Simulation summary

YInZn₂Si₂N₆ (P1, No. 1) by r2SCAN+rVV10 (remark: doubtful: it includes the strain energy of another functional's geometry) => mixing energy relative to YZnSiN₃ and InZnSiN₃ in the Cc structure 3.286 meV atom⁻¹